First-principles data

a-InGaZnO$_{4}$ at a low density of 5.24 g/cm³, O atom (bonded to 1 In, 1 Ga and 1 Zn; 3.48 Å from the defect) at an O vacancy holding one H (charge -1; as H on metal; the missing O was bonded to 1 In and 2 Zn; nearest metals In at 1.7 Å, Zn at 1.8 Å, Zn at 1.9 Å, Zn at 2.5 Å and Zn at 3.2 Å) by DFT (r2SCAN) (remark: not checked against measurements; a learned potential made the glass; metals trap two of the electrons, and in HSE06 such forms are almost never as stable as charge +1; without the cell's charged background, about 0.2 eV higher per unit of positive charge; with the core hole its sign may differ) => initial-state O 1s binding-energy shift (relative to its element's mean in the defect-free film) -0.47 eV, initial-state O 1s binding-energy shift (relative to the same atom without the defect) 0.03 eV